Calculated properties

compound; space group; system; functional; remark; result
Pb2Sn2Se3S; #139; -; DFT (r2SCAN); doubtful: the cell's symmetry or starting geometry may have kept it from a lower structure; atomic volume 27.7 A^3/atom
HfZr3O8; #1; -; MACE-MPA-0 (machine-learned potential); -; atomic volume 11.7 A^3/atom
B27 titanium monosilicide; -; (100) facet, film 9.8 angstroms in thickness; DFT (r2SCAN); -; E_vac − EF 2.92 eV
Si3GeSn2; #156; neutral interstitial Ge, 24 atoms/cell; DFT (PBEsol); -; displacement d_max of the most displaced host atom 1.838 Å